Computed values

crystal & case & functional & remark & C_Q(¹¹⁵In) [MHz] \\
\hline
InGaZnO4 (amorphous, low density, 5.24 g/cm³) & In atom (bonded to 5 O at 2.00 to 2.33 Å), defect-free, quenched sample 5 & r2SCAN with semicore states & such values missed their lab check, which had only other elements; a learned potential made the glass & -354 \\